DFT results

LaZrSi$_{3}$ [P6$_{3}$/mmc] by TPSS => density of states within about 0.2 eV of the Fermi level 0.247 states/eV per atom